First-principles data

[HSE06] near-interface trivalent silicon (two Si back bonds, one O back bond), HfO₂/SiO₂ bilayer on Si(001), 0.5 Å inside the Si from interface 4, where its bottom (001) surface meets SiO₂ (remark: one site in one model; this method failed its lab check): vertical transition level relative to the Si valence band maximum, q = -1 → 0 = 0.54 eV, E_rel (q: -1 → 0, after the vertical transition) = 0.56 eV, offset ΔQ of the potential energy minima in the configuration coordinate diagram, 0/-1 = 3.2 amu^½ Å
[HSE06] silicon monovacancy near the interface of HfO₂ with the (001) face of silicon, 4-fold Si-coordinated site in Si, 1.7 Å away from interface 1, where the upper Si(001) face meets HfO₂ (remark: one site in one model; one charge is only metastable; includes a wider rearrangement of the stack; not converged with the cell's size; this method missed its lab check; includes rebonding): vertical transition level relative to the Si valence band maximum, q = 0 → +1 = 0.01 eV, E_rel (q: 0 → +1, after the vertical transition) = 1.31 eV, offset ΔQ of the potential energy minima in the configuration coordinate diagram, +1/0 = 16.4 amu^½ Å
[HSE06] regular near-interface Si–Si bond in SiO₂/Si(001) model 2, 1.9 Å deep in the Si from interface 1, site with 2 O and 2 Si bonds (remark: one site in one model; one charge is only metastable; this method missed its lab check; includes rebonding): vertical transition level relative to the Si valence band maximum, q = +1 → 0 = 0.62 eV, E_rel (q: +1 → 0, after the vertical transition) = 1.96 eV, offset ΔQ of the potential energy minima in the configuration coordinate diagram, +1/0 = 13.5 amu^½ Å
[HSE06] near-interface H interstitial in Si₃N₄/Si(001), 1.0 Å deep in the Si from interface 1, bonds to 1 N at charge +1 vs. 1 Si at charge -1 (remark: one site in one model; one charge is only metastable; this method missed its lab check; includes rebonding): vertical transition level relative to the Si valence band maximum, q = 0 → +1 = 0.38 eV, E_rel (q: 0 → +1, after the vertical transition) = 0.79 eV, offset ΔQ of the potential energy minima in the configuration coordinate diagram, +1/0 = 5.6 amu^½ Å
[HSE06] near-interface H interstitial in Si₄O₅N₂/Si(001), 0.1 Å deep in the Si from interface 1, bonds to 1 N at charge +1 vs. 1 Si at charge -1 (remark: one site in one model; a metastable level; this method missed its lab check; includes rebonding): vertical transition level relative to the Si valence band maximum, q = -1 → 0 = 0.32 eV, E_rel (q: -1 → 0, after the vertical transition) = 0.48 eV, offset ΔQ of the potential energy minima in the configuration coordinate diagram, 0/-1 = 4.8 amu^½ Å